Simulation summary

| compound | symmetry | system | method | average distance between As and its 9 nearest neighbours [angstrom] | average distance between Bi and its 9 nearest neighbours [angstrom] |
|---|---|---|---|---|---|
| monoclinic Li2Mg2BiAs | P21/m | superlattice with a 2 + 2 repeat | PBEsol | 2.748 | 2.964 |